First-principles data

With r2SCAN+rVV10 shifted to the HSE06 gap, we obtain for orthorhombic UPt3Rb2Se6 [Fmmm] a RI (long-wavelength limit) of 2.62, an ion-clamped dielectric constant of 6.84, an index of refraction at 589 nm of 2.79, a birefringence in the long-wavelength limit of 0.220, a refractive-index anisotropy at 589 nm of 0.210 and a threshold energy for direct absorption of 1 per micrometer of 1.85 eV. With r2SCAN+rVV10 shifted to the HSE06 gap, we obtain for trigonal TcTlNaCl6 [P-31c] a RI (long-wavelength limit) of 1.99, an ion-clamped dielectric constant of 3.95, an index of refraction at 589 nm of 2.13, a birefringence in the long-wavelength limit of 0.023, a refractive-index anisotropy at 589 nm of 0.043 and a threshold energy for direct absorption of 1 per micrometer of 2.61 eV. Calculations on triclinic TaMnCa2O6 [P-1] with r2SCAN+U shifted to the HSE06 gap yield a RI (long-wavelength limit) of 2.08, an ion-clamped dielectric constant of 4.31, an index of refraction at 589 nm of 2.13, a birefringence in the long-wavelength limit of 0.097, a refractive-index anisotropy at 589 nm of 0.121 and a Vd of 23. With r2SCAN+rVV10 shifted to the HSE06 gap, we obtain for C3H6N4O5 [P21/c] a RI (long-wavelength limit) of 1.69, an ion-clamped dielectric constant of 2.85, an index of refraction at 589 nm of 1.72, a birefringence in the long-wavelength limit of 0.089, a refractive-index anisotropy at 589 nm of 0.100 and a Vd of 35. With r2SCAN+U shifted to the HSE06 gap, we obtain for monoclinic Fe4YBaO7 [P2_1] a RI (long-wavelength limit) of 2.06, an ion-clamped dielectric constant of 4.26, an index of refraction at 589 nm of 2.23, a birefringence in the long-wavelength limit of 0.042, a refractive-index anisotropy at 589 nm of 0.131 and a threshold energy for direct absorption of 1 per micrometer of 2.34 eV. Calculations on monoclinic ScAgCa2Te4 [P2/m] with r2SCAN+rVV10 shifted to the HSE06 gap yield a RI (long-wavelength limit) of 2.89, an ion-clamped dielectric constant of 8.36, an index of refraction at 589 nm of 3.89, a birefringence in the long-wavelength limit of 0.123, a refractive-index anisotropy at 589 nm of 1.096 and a threshold energy for direct absorption of 1 per micrometer of 1.32 eV. Calculations on triclinic GeI4O12 [P-1] with r2SCAN+rVV10 shifted to the HSE06 gap yield a RI (long-wavelength limit) of 2.08, an ion-clamped dielectric constant of 4.31, an index of refraction at 589 nm of 2.14, a birefringence in the long-wavelength limit of 0.177, a refractive-index anisotropy at 589 nm of 0.196 and a Vd of 24. Calculations on monoclinic WLa2O6 [C2/c] with r2SCAN shifted to the HSE06 gap yield a RI (long-wavelength limit) of 2.06, an ion-clamped dielectric constant of 4.23, an index of refraction at 589 nm of 2.10, a birefringence in the long-wavelength limit of 0.065, a refractive-index anisotropy at 589 nm of 0.074 and a Vd of 33. Calculations on tetragonal ZnBiO2F [P4mm] with r2SCAN shifted to the HSE06 gap+SOC yield a RI (long-wavelength limit) of 2.03, an ion-clamped dielectric constant of 4.10, an index of refraction at 589 nm of 2.09, a birefringence in the long-wavelength limit of 0.163, a refractive-index anisotropy at 589 nm of 0.183 and a threshold energy for direct absorption of 1 per micrometer of 3.59 eV. Calculations on tetragonal YLaS2F2 [P4mm] with r2SCAN shifted to the HSE06 gap yield a RI (long-wavelength limit) of 2.30, an ion-clamped dielectric constant of 5.29, an index of refraction at 589 nm of 2.41, a birefringence in the long-wavelength limit of 0.160, a refractive-index anisotropy at 589 nm of 0.208 and a threshold energy for direct absorption of 1 per micrometer of 2.77 eV. With r2SCAN shifted to the HSE06 gap+SOC, we obtain for rhombohedral LuRbPo2 [R-3m] a RI (long-wavelength limit) of 2.82, an ion-clamped dielectric constant of 7.95, an index of refraction at 589 nm of 3.87, a birefringence in the long-wavelength limit of 0.258, a refractive-index anisotropy at 589 nm of 0.953 and a threshold energy for direct absorption of 1 per micrometer of 1.52 eV. With r2SCAN+rVV10 shifted to the HSE06 gap, we obtain for C2H18N8O8P2 [P-1] a RI (long-wavelength limit) of 1.58, an ion-clamped dielectric constant of 2.49, an index of refraction at 589 nm of 1.59, a birefringence in the long-wavelength limit of 0.126, a refractive-index anisotropy at 589 nm of 0.133 and a Vd of 64. With r2SCAN shifted to the HSE06 gap, we obtain for monoclinic RuLaCa2O6 [Pc] a RI (long-wavelength limit) of 2.20, an ion-clamped dielectric constant of 4.82, an index of refraction at 589 nm of 2.31, a birefringence in the long-wavelength limit of 0.047, a refractive-index anisotropy at 589 nm of 0.066 and a Vd of 11. With r2SCAN+rVV10 shifted to the HSE06 gap, we obtain for triclinic C20H16MnN6O10 [P-1] a RI (long-wavelength limit) of 1.76, an ion-clamped dielectric constant of 3.11, an index of refraction at 589 nm of 1.80, a birefringence in the long-wavelength limit of 0.424, a refractive-index anisotropy at 589 nm of 0.469 and a Vd of 27. With r2SCAN shifted to the HSE06 gap, we obtain for tetragonal FrHF2 [I4/mcm] a RI (long-wavelength limit) of 1.49, an ion-clamped dielectric constant of 2.22, an index of refraction at 589 nm of 1.50, a birefringence in the long-wavelength limit of 0.011, a refractive-index anisotropy at 589 nm of 0.011 and a Vd of 87. Calculations on tetragonal Bi2CdMgCs2 [P-4m2] with r2SCAN+rVV10 shifted to the HSE06 gap yield a RI (long-wavelength limit) of 3.24, an ion-clamped dielectric constant of 10.5, an index of refraction at 589 nm of 3.74, a birefringence in the long-wavelength limit of 0.407, a refractive-index anisotropy at 589 nm of 0.225 and a threshold energy for direct absorption of 1 per micrometer of 0.56 eV. Calculations on triclinic PuCoAc2O8 [P-1] with r2SCAN+U shifted to the HSE06 gap yield a RI (long-wavelength limit) of 2.24, an ion-clamped dielectric constant of 5.01, an index of refraction at 589 nm of 2.40, a birefringence in the long-wavelength limit of 0.308, a refractive-index anisotropy at 589 nm of 0.395 and a threshold energy for direct absorption of 1 per micrometer of 2.50 eV. Calculations on trigonal CrNiRbF6 [P312] with r2SCAN+U shifted to the HSE06 gap yield a RI (long-wavelength limit) of 1.45, an ion-clamped dielectric constant of 2.09, an index of refraction at 589 nm of 1.46, a birefringence in the long-wavelength limit of 0.019, a refractive-index anisotropy at 589 nm of 0.020 and a Vd of 72. Calculations on RbAgTcF6 [P-31c] with r2SCAN shifted to the HSE06 gap yield a RI (long-wavelength limit) of 1.62, an ion-clamped dielectric constant of 2.62, an index of refraction at 589 nm of 1.64, a birefringence in the long-wavelength limit of 0.015, a refractive-index anisotropy at 589 nm of 0.017 and a Vd of 45. Calculations on monoclinic V2OF8 [P2/c] with r2SCAN+rVV10 shifted to the HSE06 gap yield a RI (long-wavelength limit) of 1.81, an ion-clamped dielectric constant of 3.27, an index of refraction at 589 nm of 1.86, a birefringence in the long-wavelength limit of 0.117, a refractive-index anisotropy at 589 nm of 0.137 and a Vd of 22. With r2SCAN shifted to the HSE06 gap, we obtain for orthorhombic PdBiAgS3 [P2_12_12_1] a RI (long-wavelength limit) of 3.40, an ion-clamped dielectric constant of 11.6, an index of refraction at 589 nm of 3.95, a birefringence in the long-wavelength limit of 0.456, a refractive-index anisotropy at 589 nm of 1.219 and a threshold energy for direct absorption of 1 per micrometer of 1.57 eV. Calculations on trigonal CaGeIrO6 [P-31c] with r2SCAN shifted to the HSE06 gap yield a RI (long-wavelength limit) of 2.43, an ion-clamped dielectric constant of 5.91, an index of refraction at 589 nm of 3.28, a birefringence in the long-wavelength limit of 0.406, a refractive-index anisotropy at 589 nm of 1.735 and a threshold energy for direct absorption of 1 per micrometer of 1.90 eV. With r2SCAN+U+rVV10 shifted to the HSE06 gap, we obtain for monoclinic Sn2TiKCl8 [P2/m] a RI (long-wavelength limit) of 1.97, an ion-clamped dielectric constant of 3.87, an index of refraction at 589 nm of 2.05, a birefringence in the long-wavelength limit of 0.041, a refractive-index anisotropy at 589 nm of 0.065 and a threshold energy for direct absorption of 1 per micrometer of 2.77 eV. Calculations on orthorhombic CoYCsSe3 [Cmcm] with r2SCAN+rVV10 shifted to the HSE06 gap yield a RI (long-wavelength limit) of 2.30, an ion-clamped dielectric constant of 5.27, an index of refraction at 589 nm of 2.51, a birefringence in the long-wavelength limit of 0.243, a refractive-index anisotropy at 589 nm of 0.436 and a threshold energy for direct absorption of 1 per micrometer of 2.35 eV.